[harmonic transition-state theory on rev-vdW-DF2] Ru(acac)3* -> Ru(CH3C(O)CHC(CH2)O)(acac)2* + H* on Ru(10-15), O precoverage 5.9 per nm², 1.69 nm² cell, acac: acetylacetonate (remark: this method missed its lab check on clean surfaces' barriers; the layer rearranges into a higher form than its reference, and a lower one may exist; the search may have missed a lower arrangement of the layer; may be too fast, as any rise to the separated fragments isn't counted): log10 of the forward rate constant in s⁻¹ at 200 °C = 9.3, log10 of the forward rate constant in s⁻¹ at 300 °C = 9.7, log10 of the forward rate constant in s⁻¹ at 400 °C = 10.0, log10 of the reactive sticking coefficient at 300 °C, neglecting site blocking by the layer = 0.0
[harmonic transition-state theory on optB88-vdW//rev-vdW-DF2] dissociation of adsorbed SiBr3I into adsorbed SiBr3 and I on Si/Ti-terminated C54 TiSi2(131) (a < b < c setting) (remark: the same calculation in rev-vdW-DF2 missed its lab check on barriers; an adsorbate has partly split; it probably has a faster way to split; no saddle, as the path falls straight to the products): log10 of the forward rate constant in s⁻¹ at 200 °C = 13.0, log10 of the forward rate constant in s⁻¹ at 300 °C = 13.0, log10 of the forward rate constant in s⁻¹ at 400 °C = 12.9
[harmonic transition-state theory on r2SCAN+rVV10//rev-vdW-DF2] scission of surface-bound Pt(CH3)2(CO) into surface-bound Pt(CH3)(CO) and CH3 on Pt(111) (remark: the same calculation in rev-vdW-DF2 missed its lab check on barriers): log10 of the forward rate constant in s⁻¹ at 200 °C = 7.9, log10 of the forward rate constant in s⁻¹ at 300 °C = 8.7, log10 of the forward rate constant in s⁻¹ at 400 °C = 9.3, log10 of the reverse reaction rate per site in s⁻¹ at unit coverages and 300 °C = 4.7
[harmonic transition-state theory on optB88-vdW//rev-vdW-DF2] cyclo[C(CH2CH)CHCHCHCH]* + O* → cyclo[C(CH2C)CHCHCHCH]* + OH* on Ir(100) (remark: the same calculation in rev-vdW-DF2 missed its lab check on barriers; a lower minimum lies just before the saddle): log10(kf/s⁻¹) at 200 °C, per site at unit coverages = 8.6, log10(kf/s⁻¹) at 300 °C, per site at unit coverages = 9.4, log10(kf/s⁻¹) at 400 °C, per site at unit coverages = 9.9